* Ca4ZrN4 (P-1): r²SCAN bulk modulus 93 GPa